Calculated properties

compound  space group  system  experiment  theory  calculated band gap E_g [eV]
α-GeTe  R3m  +2.4% biaxial strain in the (0001) plane  unstrained GeTe (R3m): optical gap = 0.8 eV (crystalline, approximate absorption edge, probably Burstein-shifted above the true gap)  DFT-LDA  0.43
LiBeAs  P4/nmm  -  -  GW (G0W0@PBE)  1.81